First-principles data

NiHfAs2 [Pnma], (001) surface, 13.0 Å film by SevenNet-0 (machine-learned potential) → surface formation energy 1.00 J/m2
Pt2CuAl(100) [I4/mmm, tetragonal], 9.9 Å film by LDA (remark: doubtful: it includes the strain energy of another functional's geometry) → surface formation energy 2.30 J/m2
LaCuO3(100) [Pbcm, orthorhombic], 8.0 Å film by GGA-PBEsol → surface formation energy 0.80 J/m2
Fe2Co3Ga(10-10) [P-3m1, trigonal], 3.4 Å film by GGA-PBEsol → surface formation energy 2.68 J/m2
MgCu2SiSe4 [I-42m], (100) surface, 5.7 Å film by GGA-PBEsol (remark: doubtful: the cells may differ in a second way, such as a distortion that only some of them made, so their differences needn't come from the stated change) → surface formation energy 0.40 J/m2
VWSn(110) [I4/mmm, tetragonal], 6.7 Å film by HISS (remark: doubtful: it includes the strain energy of another functional's geometry) → surface formation energy 1.59 J/m2
HfPdGa2(100) [Pnma, orthorhombic], 9.8 Å film by HSE (remark: doubtful: it includes the strain energy of another functional's geometry) → surface formation energy 1.86 J/m2
Cs2SeF4Cl2(101) [I4/m, tetragonal], 5.8 Å film by GGA-PBEsol → surface formation energy 0.09 J/m2
La2HfZrPt2 [Ibam], (001) surface, 7.0 Å film by HSE (remark: doubtful: it includes the strain energy of another functional's geometry) → surface formation energy 1.41 J/m2
YScTe3 [P21/m], (010) surface, 4.2 Å film by GGA-PBEsol → surface formation energy 0.46 J/m2
Li3BrI2 [Imm2], (010) surface, 13.1 Å film by r²SCAN → surface formation energy 0.16 J/m2
RbKCd2As2(11-20) [P-3m1, trigonal], 11.3 Å film by r²SCAN → surface formation energy 0.48 J/m2